Calculated properties

When CaLa$_{2}$Bi$_{3}$ (space group Immm) is calculated with r2SCAN+rVV10, the E$_{form}$ is -1.10 eV per atom.

When Mg4IrPt3 (space group P4/mmm) is calculated with r²SCAN, the E$_{form}$ is -0.76 eV per atom.